Simulation summary

Calculations on a surface Ru atom (bonded to O and 9 Ru, and to O of the adsorbate; 1.1 Å below the adsorbate-free surface's top heavy atom; one of 2 alike) beside intact adsorbed hexafluoroacetylacetone (enol) on (2×2)-O_hcp/Ru(0001) at θ_O = 0.25 (coverage 0.99 per nm²) with r²SCAN+rVV10 yield a r(Ru-O) of 2.02 angstrom, a shortest Ru-Ru bond distance of 2.52 angstrom, a longest Ru–Ru bond of 2.88 angstrom and an interatomic distance of the Ru-O bond (substrate to adsorbate) of 2.25 angstrom.